RPBE gives F diffusion along the coincidence interface of Rh(111) with β-Si3N4(0001) (matched at 25:3 surface cells, rotated by 30°, Si3N4 strained by 2% and 2%) (remark: the same calculation in r2SCAN missed its lab check; an idealized interface; metastable, as the host can rebuild around the defect) an E_seg relative to the most stable bulk Rh site (negative = bound) of -3.19 eV.